Calculated properties

HISS predicts that interstitial H near the interface of amorphous HfO2 on amorphous SiO2 (4.0 Å into the amorphous SiO2 from interface 2, bonded to 1 O at charge +1, bonded to 1 Si at charge -1) (remark: one site in one model; includes a wider rearrangement of the stack; its depth differs with its charge; the same calculation in HSE06 missed its lab check) has an effective correlation energy U (charge 0) of -1.48 eV.